1. Ag at the Σ9 (114)[1-10] symmetric tilt grain boundary in fcc Rh, one solute atom per 1.23 nm²: r²SCAN (remark: this method missed its lab check) E_seg at the most favorable segregation site, relative to a substitutional site in bulk Rh (negative if bound) -0.80 eV
2. interfacial Ta in the Rh(111)/SiO₂(0001) coincidence interface (crystalline SiO₂, α-quartz structure, O-terminated), substituting for Rh 1.4 Å from the interface plane, towards the SiO2, one solute atom per 0.81 nm², matched at 13:4 surface cells, rotated by 13.9°, SiO2 strained by -1.5% and -1.5%: r²SCAN (remark: not checked against measurements; an idealized interface, with no sites tried inside the SiO2; may depend strongly on the coverage) energy change on moving the solute from a substitutional site in bulk Rh to the segregation site -2.38 eV